Calculations on gaseous Mn(EtCp)(OH)⁻ (quintet, anion of: (ethylcyclopentadienyl)(hydroxo)manganese) with ωB97X-D3(BJ) yield a shortest Mn-C distance (center to ligand) of 2.408 Å, a longest Mn-C distance (center to ligand) of 2.678 Å, a Mn-O distance of 1.889 Å and a EtCp-Mn-O angle of 139 degrees.